Calculated properties

tetragonal Pd6NiCu in P4/mmm, #123, iridium-for-nickel substitution, on 1 of 4 sublattice sites by r²SCAN → density of states within about 0.4 eV of the Fermi level 1.079 states/eV per atom, spin polarisation near the Fermi level -34.04 %, net spin moment of the cell 10.75 μB, largest spin moment on one atom 1.140 μB
tetragonal RhPt in I4_1/amd, #141, (110) surface, slab thickness = 5.4 Å by HSE → work function 5.24 eV
monoclinic Ru2NiCu in P2/m, #10, neutral copper vacancy, supercell size: 32 atoms, reference: pure elements by r²SCAN+rVV10 → formation energy 1.74 eV
tetragonal LiAgGa2S4 in I-42m, #121, germanium-for-gallium substitution, on 1 of 8 sublattice sites by r²SCAN → lattice constant a 5.307 Å, lattice constant c 11.81 Å, mean distance from the doped site to its 4 nearest neighbours 2.387 Å, change in volume per atom 1.150 %